Simulation summary

PET-OMat-S (machine-learned potential) predicts that Na2AuCl in Fm-3m, #225 (remark: without LO-TO splitting) has a highest phonon wavenumber at q = 0 (without LO–TO splitting) of 136 cm^-1.
MACE-MPA-0+D3(BJ) (machine-learned potential) predicts that Al8P5Sb3 in Pm, #6 has a lowest optical phonon frequency at Γ (imaginary shown as negative) of 48.21 cm^-1.